{"compound": "Hf3Zr2NbN6", "space_group": "P3m1", "method": "SOGGA11", "density of states within about 0.4 eV of the Fermi energy [states/eV per atom]": 0.280}
{"compound": "WTiCSi", "space_group": "R3m", "method": "r2SCAN", "atomic volume [Å3/atom]": 13}
{"compound": "L21 TiFe2Ga", "system": "-0.75% biaxial strain in the (001) plane", "method": "PBEsol", "net magnetization [μ_B/atom]": 0.2}
{"compound": "Sr2IrPt3In4", "space_group": "P-4m2", "method": "r2SCAN", "elastic modulus C33 [GPa]": 132.4, "elastic modulus C44 [GPa]": 14.89, "Voigt-Reuss-Hill Poisson ratio ν_VRH": 0.406, "polycrystalline longitudinal sound velocity [km s⁻¹]": 3.383, "transverse elastic wave velocity in the polycrystal [km s⁻¹]": 1.345, "θD from elastic constants [K]": 159.6}
{"compound": "Cs3InF4", "space_group": "R3m, rhombohedral", "method": "HSE06", "calculated Eg^dir [eV]": 4.533, "hole eff. mass (directional harmonic avg.) [m_0]": 3.161}
{"compound": "Ca2Pd6B", "space_group": "Fm-3m, cubic", "method": "PBEsol", "density ρ [g/cc]": 8.667, "⟨dNN⟩ [Å]": 2.289, "lattice parameter a [Å]": 8.238, "average Ca-site bond length (12 nearest neighbors) [Å]": 2.913}
{"compound": "Co3CuAl4", "space_group": "Pmmm, orthorhombic", "system": "on the lattice of Rh3CuAl4", "method": "PBEsol+DMFT", "largest long-lived d-shell local moment in the paramagnetic state [μ_B]": 0.378, "maximum equal-time d-shell moment [μ_B]": 1.394, "QP mass enhancement": 1.679}
{"compound": "C16H16N2Te4", "space_group": "P-1, triclinic", "method": "HSE06+D3(BJ)", "calculated energy gap [eV]": 1.0}
{"compound": "Ti2CrIr2NiGa2", "space_group": "P-4m2, tetragonal", "method": "PBEsol", "density of states within about 0.2 eV of the Fermi energy [states/eV per atom]": 0.549, "spin polarization around the Fermi energy [%]": -27.08, "largest local spin magnetic moment μ_spin [μ_B]": 1.426, "MAE per atom (> 0 for easy axis) [meV per atom]": -0.061, "Ku [MJ/m³]": -0.729, "element-resolved orbital moment for the most magnetic element [μ_B]": 0.033}
{"compound": "FePt6Pd", "space_group": "I4/mmm", "method": "EAM (force field)", "atomic volume [Å3/atom]": 14}
{"compound": "Sr2TiRuO6", "space_group": "Fm-3m, cubic", "method": "PBEsol", "remark": "without LO-TO splitting", "highest Γ-point phonon frequency [cm-1]": 813}
{"compound": "Co8Pt", "space_group": "I4/mmm, tetragonal", "method": "PBEsol", "bulk modulus B0 [GPa]": 244}